Calculated properties

compound	symmetry	lab value	theory	result
Mn2TiO4	P4322	density 4.49 g/cm³ (α, slowly cooled)	r2SCAN+U	density 4.51 g/cm³; energy above competing phases 0 meV/atom
BeAg2GeSe4	I-4	-	r2SCAN	density 5.53 g/cm³; energy above competing phases 8 meV/atom; cohesive energy 3.36 eV/atom
Co2CuGe2	Pnma	-	r2SCAN	density 8.47 g/cm³; energy above competing phases 127 meV/atom; cohesive energy 4.18 eV/atom; states at Fermi level 0.44 per eV per atom
TlSbF6	R-3m	-	r2SCAN+rVV10	density 5.70 g/cm³; energy above competing phases 10 meV/atom; cohesive energy 3.80 eV/atom
CuTi4O2	C2/m	-	r2SCAN	density 5.52 g/cm³; energy above competing phases 191 meV/atom; cohesive energy 5.57 eV/atom; states at Fermi level 0.56 per eV per atom
Bi4Pd3Sr2	I4/mmm	-	r2SCAN	density 9.11 g/cm³; energy above competing phases -7 meV/atom; cohesive energy 3.44 eV/atom; states at Fermi level 0.38 per eV per atom
TaCuK2Se4	Fddd	-	r2SCAN	density 4.48 g/cm³; energy above competing phases -9 meV/atom; cohesive energy 4.07 eV/atom
ordered Ga0.5Al0.5N	Pna21	-	r2SCAN	density 4.76 g/cm³; energy above competing phases 2 meV/atom; cohesive energy 5.14 eV/atom